compound; case; theory; remark; Arrhenius Ea for molecular desorption at 400 °C [eV]; base-10 logarithm of the rate constant for desorption of the intact molecule in s⁻¹ at 250 °C; base-10 logarithm of the rate constant for desorption of the intact molecule in s⁻¹ at 400 °C; base-10 logarithm of the rate constant for desorption of the intact molecule in s⁻¹ at 550 °C
dried amorphous SiO2 surface exposing strained Si sites (free OH density 1.4 nm⁻²); "MoO2Cl2 adsorbed on a full inhibitor layer of butanethiol (bound by BuSH → C4H9S* + H*; 0.7 per nm²), 1.45 nm² periodic slab model"; transition-state theory on optB88-vdW//r2SCAN+rVV10; "not checked against measurements; one patch of a glass that a learned potential made; the slab has a lower form; with estimated vibrations"; 0.60; 10.6; 12.0; 12.8